r²SCAN gives Nb4CoSi(211) surface (#124) a r2SCAN molecular adsorption energy of CH4 of -0.37 eV.